amorphous InGaZnO₄ quenched at 270 K/ps, Ga atom (bonded to 4 O at 1.82 to 1.91 Å), pristine, quenched model 6 | HSE06 on r2SCAN geometries (remark: such values missed their lab check; a learned potential made the glass) | nuclear quadrupole coupling constant C_Q of ⁷¹Ga -25.9 MHz
α-quartz silicon dioxide, Os_Si center, ground-state configuration in each charge state | r2SCAN meta-GGA (remark: not checked against measurements) | V_rel (q = -1, EF = VBM) 16.8 Å³ | trace of the relaxation volume tensor for q = -1, EF at the CBM 1.9 Å³